First-principles data

formula; symmetry; system; functional; remark; result
HfF₄(1̄11); -; reaction Hf* + 4 F* + 2 Ga(NMe2)3(g) → Hf vacancy + HfF2(NMe2)2(g) + 2 GaF(NMe2)2(g) at a top Hf atom (originally bonded to 6 F), surface unit cell of 1.78 nm²; ωB97M-V//r2SCAN+rVV10; r2SCAN+rVV10 missed its lab check on which materials etch; overall reaction energy, normalized per atom removed 3.80 eV
2H-MoTe₂; -; Ge(Mo) center; HSE06; not converged with the cell's size; "E_ZPL (hole capture, initial charge -1) 0.63 eV; d_FC (hole capture, initial charge state -1) 0.10 eV; mean phonon energy of the q → q + 1 hole-capture transition with q = -1 13 meV; lower limit of the Huang-Rhys parameter for hole capture at q = -1 7.5; classical barrier height E_b for nonradiative h⁺ capture at q = -1 0.74 eV; peak photon energy emitted if hole capture by the -1 charge state is radiative 0.54 eV"
clean (110) surface of tantalum; -; "band of the bend of CH bonded to two C and Ru (mixed with the C-C stretch of CH bonded to two C and Ru; the 3rd highest in wavenumber of 6 such; 2 modes per cell) at the reacting site after the step RuCp2 → Ru(C5H5)* + C5H5*, 1.2 nm² supercell"; rev-vdW-DF2; "not checked against measurements; the product may have lower forms"; surface-normal component of the infrared intensity per cell 0.1 km/mol
rutile GeO₂; P4₂/mnm; V(O)-Al(Ge), charge 0, spin 1/2, about C2v symmetry, nucleus: O with 3 Ge at 1.88 to 1.90 Å, 1.9 Å from the atom with the most spin, mean of 4 alike; PBEsol on HSE06 geometries; this charge is never the stable one; "¹⁷O isotropic hyperfine coupling constant -47.0 MHz; electron–nuclear dipolar coupling constant T for ¹⁷O (A∥ = A_iso + 2T) -4.51 MHz; C_Q(¹⁷O) 7.79 MHz; Voronoi spin population of the atom 0.037 electrons"
bare Pd(111); -; reaction N2H4 → NH2* + NH2* (dissociative adsorption), 1.05 nm² cell; RPBE//r2SCAN+rVV10; "r2SCAN+rVV10 missed its lab check on barriers; its electronic state is in doubt"; "surface reaction barrier from the adsorbed reactant, E_act 1.02 eV; saddle-point energy relative to the separated reactants 0.52 eV; energy barrier of the reverse step 1.42 eV"
α-Al₂O₃; R3̄c; Y(Al)-N(O), defect charge 0, electron spin 1/2, point symmetry ~C1; HSE06; -; "total net spin on aluminum atoms 0.00 electrons; total net spin on nitrogen atoms 0.84 electrons; total net spin on oxygen atoms 0.13 electrons; total net spin on yttrium atoms 0.03 electrons"
a single C adatom on Au(100); -; -; PBEsol; not checked against measurements; energy change on adsorbing an isolated atom on the surface (negative if bound) -5.427 eV
wurtzite GaN; -; V(Ga)-Ge(Ga), spin magnetic moments of 2 and 1 μB in charge states 0 and -1, respectively; DD-r2SCAN + one-dimensional multiphonon theory with HSE06 coupling; "the carrier changes its orbital on the way; from an extrapolated curve; other routes probably dominate; such values missed their lab check badly, and real capture can be far faster"; direct multiphonon hole capture cross-section at 300 K, charge state -1 6.9e-19 cm²
Sc–N bond cleavage in Sc(OH)F(H₂O)-NHSc(OH)₂(H₂O) (a cluster model of ScN) by F⁻ in aqueous solution; -; 3 additional explicit water molecules, 1 M etchant, pathway in which the metal first binds the incoming group; r2SCAN-D4/SMD//B3LYP-D4; "this method missed its lab check; includes the metal's uptake of water; the metal may hold too few waters; forms with a further bridge, which can be much lower, were left out"; "complexation free energy at 25 °C (reactant complex minus separated reactants) -60.8 kJ/mol; G(TS1) − G(separated reactants) for Sc–F formation at 25 °C -32.0 kJ/mol; G_rel of the intermediate after coordination of a new non-water ligand to the metal and before bond cleavage (25 °C, reference: separated reactants) -87.6 kJ/mol; ΔG‡ of the second TS (Sc–N scission with H transfer, 25 °C) measured from the separated reactants -42.2 kJ/mol; Gibbs energy ΔG of the post-reactive complex relative to the reactants at infinite separation (25 °C) -148.2 kJ/mol"
reaction Ti(CH3CH(CH3)O)2* → TiO(CH3CH(CH3)O)* + CH3CHCH3* on N/Ti-terminated TiN(100); -; -; r2SCAN+rVV10//rev-vdW-DF2; this method puts whole depositions too far uphill; ΔE_r (each adsorbed species calculated separately) -0.47 eV
a-Si₃N₄ (4.3 F nm⁻², 4.3 NH nm⁻²); -; etch step F2(g) → F (on a further H) + F (on a further N), with the surface's N-H parted, which frees HF (the first reaction of F2 near the Si-N back bond of (*N)3SiF), near the site: one N that starts bonded to Si at 1.74, Si at 1.77 and Si at 1.79 Å, 1.16 nm² cell; r2SCAN+rVV10; "its edge-sharing tetrahedra may be unusually reactive; one patch of a glass that a learned potential made; one site of one small amorphous model; the surface is metastable, as it has a lower form"; μ_⊥(products adsorbed) − μ_⊥(initial surface) per cell, positive toward the vacuum -0.49 e Å
ZB AsIn; -; Co(In) center, defect charge -1, spin moment 3 μ_B, concentration 1·10²⁰ cm⁻³, neglecting scattering by free electrons and holes; PBEsol (partly with r2SCAN force constants) + T-matrix and Boltzmann transport; "the same calculation in r2SCAN missed its lab check on dopants that give free carriers; leaves out scattering by the defect's spin or reorientation; the host's gap nearly or wholly closes in this functional"; lattice thermal conductivity κ_L at 300 K in the mass-only approximation for defect scattering 18.3 W/mK